Computed values

Q: What does r2SCAN meta-GGA give for an O atom (bonded to 1 In and 2 Ga; 3.00 Å from the defect) at an O vacancy holding one H (charge -1; as H on metal; the missing O was bonded to 1 Ga and 2 Zn; nearest metals Ga at 1.5 Å, Zn at 1.7 Å, Zn at 1.8 Å, Zn at 2.7 Å and Ga at 3.3 Å) in In-Ga-Zn oxide (amorphous, 1:3:6 metal atomic ratio) (remark: not checked against measurements; a learned potential made the glass; metals trap two of the electrons, and in HSE06 such forms are almost never as stable as charge +1; without the cell's charged background, about 0.2 eV higher per unit of positive charge; with the core hole its sign may differ)?
A: The initial-state ΔBE(O 1s) vs. the O mean in the defect-free film is 0.25 eV and the O 1s binding energy shift in the initial-state approximation, relative to the same atom without the defect is -0.30 eV.

Q: What does rev-vdW-DF2//r2SCAN+rVV10 give for XeF2 adsorbed on Si(110), with one H on each top Si atom (coverage 0.80 per nm², intact) (remark: not checked against measurements; at best metastable, as a reacted form is lower in r2SCAN+rVV10)?
A: The adsorption energy E_ads (negative = exothermic) is -0.20 eV.

Task: estimate the RPBE//r2SCAN+rVV10 result for the removal of one surface atom as Ge(g) on clean p(2×2)-reconstructed Ge(100) surface with asymmetric (buckled) dimers after uptake of 6.3 O atoms/nm² (in-plane supercell area: 1.28 nm2) (remark: not checked against measurements; a rebuilt layer, which a real surface needn't reach; an upper bound).
Answer: energy required for removal at the least strongly held site found, any ligands being taken from the surface 4.20 eV

Task: estimate the r2SCAN+rVV10 result for SiMe3(NHSiMe3) adsorbed on dried amorphous SiO2, with strained, exposed Si and 1.4 free OH per nm² (intact molecule, surface coverage 0.69 nm^-2) (remark: one small patch, and a learned potential made the glass; the surface is metastable, as it has a lower form).
Answer: energy cost of deforming the surface to its adsorbed geometry 1.28 eV, adsorbate strain energy (distortion/interaction analysis) 0.60 eV, interaction energy of the strained adsorbate and surface in the distortion/interaction analysis -3.61 eV and non-local van der Waals contribution to the adsorption energy -0.61 eV